Calculated properties

ordered Cs0.5Rb1.5PBr5 [Pmm2, orthorhombic], under 0.5 GPa pressure | r2SCAN | harmonic mean of the directional hole effective masses: 1.673 m0
Zn6Te5O [I222, orthorhombic] | MACE-MPA-0 (machine-learned potential) | compression modulus: 54 GPa